{"formula": "aqueous oxidation of the Si-Si bond of SiH(OH)-SiH2 in the ring SiH(OH)(SiH2)4 (a cluster model of amorphous silicon) by H2O2", "case": "3 additional explicit waters, etchant concentration 1 mol L⁻¹, via a stepwise oxidation mechanism, not the lowest route located", "xc": "PBE0-D3(BJ)/SMD//B3LYP-D4", "remark": "this method missed its lab check", "ΔG‡(25 °C, largest rise from reactants or any earlier minimum) [kJ mol⁻¹]": 72.4}